DFT results

Within r2SCAN+rVV10, a C atom (bonded to 3 C and Pt) of gaseous trimethyl(methylcyclopentadienyl)platinum (Pt(MeCp)Me3) (single molecule in vacuum) is found to have a shortest bond length C-C of 1.42 Å, a longest bond length C-C of 1.49 Å and a bond length C-Pt of 2.35 Å.

A C atom (in C4F3; bonded to 2 C, and to Si and Ti of the surface) of reacted hexafluorobutadiene (split into C4F3 (on Si and Ti) and 3 × F (on Ti)) on bare C54-TiSi2(001) (coverage 0.64 per nm²) was studied in r2SCAN+rVV10 (remark: the thin slab distorts; the surface is metastable, as it has a lower form; other products may be lower), where its shortest bond length C-C equals 1.39 Å, its longest bond length C-C equals 1.43 Å, its bond length C-Si (to the surface) equals 1.88 Å, its bond length C-Ti (to the surface) equals 2.40 Å and its height above the adsorbate-free surface's top heavy atom equals 1.4 Å.

Within r2SCAN+rVV10, a C atom (in C11H20O2; bonded to 2 C and O) of reacted 2,2,6,6-tetramethyl-3,5-heptanedione (enol) (turned into C12H23O2 (with CH3 from the slab, on Si)) on amorphous SiO2 with 4.1 Si-CH3 per nm² (coverage 0.34 per nm²) (remark: one small patch, and a learned potential made the glass; other products may be lower) is found to have a shortest bond length C-C of 1.34 Å, a longest bond length C-C of 1.51 Å, a bond length C-O of 1.36 Å and a height above the adsorbate-free surface's top heavy atom of -0.1 Å.

A C atom (bonded to 3 C) of intact adsorbed Pt(MeCp)Me3 on clean NiSi(010) surface (indexed in Pnma with b as the shortest axis) (θ = 0.89 nm⁻²) was studied in r2SCAN+rVV10 (remark: the thin slab distorts; the surface is metastable, as it has a lower form; partly dissociated, with a bond stretched by over 18%; at best metastable, as a reacted form is lower), where its shortest bond length C-C equals 1.38 Å, its longest bond length C-C equals 1.49 Å and its height above the adsorbate-free surface's top heavy atom equals 3.3 Å.

Within r2SCAN+rVV10, a C atom (bonded to 3 C and Ru; one of 2 alike) of intact adsorbed Ru(EtCp)2 on (2×2)-O/Ru(0001) (0.25 ML, hcp hollow) (θ = 0.99 nm⁻²) is found to have a shortest bond length C-C of 1.43 Å, a longest bond length C-C of 1.51 Å, a bond length C-Ru of 2.21 Å and a height above the adsorbate-free surface's top heavy atom of 3.4 Å.

Within r2SCAN+rVV10, a C atom (bonded to 2 C and 2 Co) of intact adsorbed dicobalt hexacarbonyl tert-butylacetylene on 0.25 ML O(fcc)/Ir(111)-(2×2) (θ = 0.98 nm⁻²) (remark: at best metastable, as a reacted form is lower) is found to have a shortest bond length C-C of 1.38 Å, a longest bond length C-C of 1.52 Å, a shortest bond length C-Co of 1.96 Å, a longest bond length C-Co of 1.98 Å and a height above the adsorbate-free surface's top heavy atom of 2.3 Å.

Within r2SCAN+rVV10, a C atom (in C12H11Mo; bonded to 2 C and Mo, and to 2 Mo of the surface) of reacted Mo(C6H6)2 (split into C12H11Mo (on Mo) and H (on Mo)) on pristine Mo(110) (θ = 0.89 nm⁻²) (remark: other products may be lower) is found to have a shortest bond length C-C of 1.44 Å, a longest bond length C-C of 1.45 Å, a bond length C-Mo of 2.36 Å, a shortest bond length C-Mo (to the surface) of 2.18 Å, a longest bond length C-Mo (to the surface) of 2.63 Å and a height above the adsorbate-free surface's top heavy atom of 2.0 Å.

Within r2SCAN+rVV10, a C atom (in C13H17HfO; bonded to 3 C and Hf) of the adsorbed product of the step O-H* + Hf(MeCp)2Me(OMe) → O-Hf(MeCp)2(OMe)* + CH4 on surface-hydroxylated (0001) α-Al₂O₃ (areal density of bridging OH = 15.3 nm⁻²) (θ = 0.73 nm⁻²) (remark: the product may have lower forms) is found to have a shortest bond length C-C of 1.41 Å, a longest bond length C-C of 1.50 Å, a bond length C-Hf of 2.57 Å and a height above the adsorbate-free surface's top heavy atom of 3.3 Å.

A C atom (bonded to 3 C and Ru; one of 2 alike) of gaseous bis(ethylcyclopentadienyl)ruthenium (Ru(EtCp)2) (single molecule in vacuum) was studied in r2SCAN+rVV10, where its shortest bond length C-C equals 1.43 Å, its longest bond length C-C equals 1.50 Å and its bond length C-Ru equals 2.19 Å.

Within r2SCAN+rVV10, a C atom (bonded to 2 C and F) of intact adsorbed hexafluorobutadiene on hydroxylated (1̄11) surface of monoclinic HfO₂ with 2.3 terminal and 2.3 bridging OH groups per nm² (θ = 0.76 nm⁻²) (remark: a bond of the surface opens) is found to have a shortest bond length C-C of 1.33 Å, a longest bond length C-C of 1.47 Å, a bond length C-F of 1.36 Å and a height above the adsorbate-free surface's top heavy atom of 1.8 Å.

Within r2SCAN+rVV10, a C atom (bonded to 3 C; the lower in binding energy of 2 such) of gaseous 2,4-dimethyl-1,3-pentadiene (Hdmpd) (single molecule in vacuum) is found to have a shortest bond length C-C of 1.34 Å and a longest bond length C-C of 1.50 Å.

A C atom (bonded to 3 C and As) of gaseous (tert-butyl)arsine (AsH2(tBu)) (single molecule in vacuum) was studied in r2SCAN+rVV10, where its shortest bond length C-C equals 1.52 Å, its longest bond length C-C equals 1.53 Å and its bond length C-As equals 2.01 Å.